Computed values

Compound, Symmetry, Functional, Cell volume per atom [Å³ per atom]
Mg3CdSe4, "P-43m, No. 215", PET-OMat-S (machine-learned potential), 27.7